adsorbate-free Cu(100) surface, ordered monolayer of the carboxylic acid C5H10O2 (R-COOH → RCOO* + ½ H2, R = butyl), grafting density 3.94 molecules/nm², 1 per simulation cell by rev-vdW-DF2 (remark: this kind of calculation missed its lab check) -> ML thickness (top atom of uncoated substrate to top atom of film, leaving out H) 5.4 Å
interstitial N at the coincidence interface of B20 CoSi(001) with Ti(0001), one solute atom per 1.15 nm², matched at 6:15 surface cells, rotated by 0°, Ti strained by 3.4% and -0.5% by RPBE (remark: the same calculation in r2SCAN missed its lab check; an idealized interface, with no sites tried inside the Ti; the partner has distorted; the interface was relaxed in a higher electronic state; the conductor would break within itself first) -> effect of solute on work of separation, per solute atom, Rice-Wang (positive = cohesion-enhancing, negative = embrittling), CoSi-side fracture surface carrying the solute 2.33 eV
gas-phase reaction RuOF$_4$⁻ → RuOF$_3$⁻ + F by ωB97M-V//ωB97X-D3(BJ) (remark: not checked against measurements; unsure, as CCSD(T) disagrees; a ground state's spin is unsure) -> D(0 K) 3.58 eV
antipolar orthorhombic (Pbca) HfO2 with Dy on 12.5% of the cation sites and compensating vacancies on 3.12% of the O sites, stress-free, one quasi-random Hf28Dy4O62 cell by HSE06 on r2SCAN+rVV10 geometries (remark: not checked against measurements) -> energy difference from the polar Pca2_1 phase, E − E(Pca2_1) -0.9 meV per formula unit
cleavage of the Si–Si bond in the Si cluster model Si(OH)$_3$-SiH$_2$OH by aqueous F⁻, extra explicit waters: 3, etchant: 1 M, mechanism: associative by ωB97M-V/SMD//B3LYP-D4 (remark: this method missed its lab check; the change with temperature is unreliable; a lower path may exist) -> Δ‡G at 80 °C (greatest increase from the reactants or any preceding local minimum) 67.6 kJ/mol, log10 of the reaction rate per bond in 1/s from the Eyring equation at 80 °C with 1 M etchant 2.9
amorphous-phase InGaZnO$_4$, O atom (bonded to 1 Ga and 2 Zn; 1.67 Å from the defect) at interstitial H (charge -1; as a hydroxyl; nearest metals Zn at 2.4 Å, Ga at 2.5 Å, Ga at 2.7 Å, Zn at 2.9 Å and Zn at 2.9 Å) by r2SCAN (remark: such values missed their lab check; a learned potential made the glass; it may ionize in a larger cell; metals trap two of the electrons, and in HSE06 such forms are almost never as stable as charge +1) -> ¹⁷O quadrupolar coupling constant C_Q 3.98 MHz, EFG asymmetry parameter η 0.79
amorphous Al$_2$O$_3$ surface with an OH density of 7.2 nm⁻², reaction C5HF6O2* + H* → Hhfac at a full inhibitor layer of hexafluoroacetylacetone (enol) (bound by Hhfac + OH* → C5HO2F6* + H2O; 2.7 per nm²), surface cell area 1.11 nm² by transition-state theory on r2SCAN+rVV10 (remark: this method missed its lab check on layers' densities and losses; one patch of a glass that a learned potential made; the slab has a lower form) -> base-10 logarithm of the product desorption rate constant in s⁻¹ at 250 °C 9.9
amorphous InGaZnO_x (In/Ga/Zn molar ratio 4/2/3), O atom (bonded to 3 In and 1 Ga; 3.25 Å from the defect) at interstitial H (charge -1; as a hydroxyl; nearest metals Ga at 2.4 Å, Zn at 2.5 Å, Ga at 2.8 Å, Ga at 2.9 Å and In at 3.0 Å) by LAK on r2SCAN geometries (remark: such values missed their lab check; a learned potential made the glass; it may ionize in a larger cell; metals trap two of the electrons, and in HSE06 such forms are almost never as stable as charge +1; includes a lasting rearrangement of the glass) -> ¹⁷O quadrupolar coupling constant C_Q -2.46 MHz
elemental silicon (No. 227), F interstitial at the 90° Shockley partial dislocation, Burgers vector 1/6⟨112⟩, line along ⟨110⟩, glide plane (111), core structure: glide set, with the double-period reconstruction, one defect per 15.4 Å of line by r2SCAN -> nearest-neighbor distance of F in bulk, q = +1 1.75 Å, net charge on the fluorine atom from Löwdin population analysis, for the bulk defect with total charge +1 -0.41 e
monoclinic zirconium oxide (No. 14), Zr-site Ge, spin magnetic moments of 1 and 0 μB in charge states -1 and -2, respectively by DD-r2SCAN (remark: one charge is never the lowest (negative U); the host also self-traps holes; such barriers missed their lab check, and real ones can be far lower) -> classical h⁺ capture barrier (CCD curve crossing, q$_{initial}$ = -2) 2.01 eV, Marcus barrier height for hole trapping at the defect with charge -2 1.70 eV
atomic N adsorbed on Ru(0001) precovered with 1.3 PhEt per nm², 1.59 nm² cell, PhEt: ethylbenzene by RPBE//rev-vdW-DF2 (remark: the same calculation in rev-vdW-DF2 missed its lab check on clean surfaces; the clean surface's cell may differ in width) -> adsorption energy difference from the bare surface (positive if weaker) -0.01 eV
bare α-quartz SiO2(0001), closed by siloxane bridges, etch step (*O)4Si + H2O(g) → (*O)3Si(OH) + *OH (H2O breaking the Si-O back bond), cell area 1.44 nm² by RPBE//r2SCAN+rVV10 (remark: not checked against measurements) -> binding energy of the reactant to the surface (negative if bound) 0.03 eV, E(product) − E(separated reactants) 2.45 eV, reaction energy from separated reactants to product at the most favorable site found 2.29 eV
adsorbed H atom on the bare (111) surface of platinum, 0.94 adsorbates per nm² by vdW-DF2 (remark: the same calculation in r2SCAN+rVV10 missed its lab check) -> adsorption energy E$_{ads}$ (negative = exothermic) -2.60 eV, ΔE$_{ads}$ relative to ½ H$_2$(g) -0.16 eV
P_Al in Al(111) (site depth 4.7 Å) by r2SCAN+rVV10 on rescaled rev-vdW-DF2 geometries (remark: the same calculation in rev-vdW-DF2 missed its lab check on pure metals) -> reaction energy of P-for-Al substitution by PH$_3$ gas, with 3/2 H$_2$(g) and solid Al as by-products 0.47 eV
magnesium monoxide, diffusion of interstitial H, path: the lowest for long-range travel, charge +1 by PBEsol (remark: a rival form or path lies close; not checked against measurements) -> lowest eigenvalue of the saddle-point elastic dipole tensor relative to the orientation-averaged ground state (positive for lattice expansion) -5.9 eV, intermediate principal value of the saddle-point elastic dipole tensor relative to the orientation-averaged ground state (positive = expansive) -2.3 eV, max. principal value of the migration dipole tensor, transition state minus orientational average of the ground state (> 0 for expansion) 7.1 eV
surface decomposition of WBr4* to WBr3* + Br* on the Si termination of tetragonal-phase WSi2(112) by harmonic transition-state theory on r2SCAN+rVV10//rev-vdW-DF2 (remark: the same calculation in rev-vdW-DF2 missed its lab check on barriers; the saddle has no imaginary mode on a rigid slab; the saddle is mainly another motion than the bond's breaking; further bonds break past the saddle) -> lg(k$_{rev}$/s⁻¹) at 300 °C, site-normalised, unit coverages -8.6